Calculated properties

compound; symmetry; method; mean distance from Cs to its 8 nearest neighbours [Å]
CsRb3C4N4; Fmm2; HSE06 hybrid DFT; 3.354